Simulation summary

| formula | space group | case | functional | work function Φ [eV] |
|---|---|---|---|---|
| AlAuTi (11-20) surface | P6_3/mmc | 6.6 Å thin film | HSE12s | 4.75 |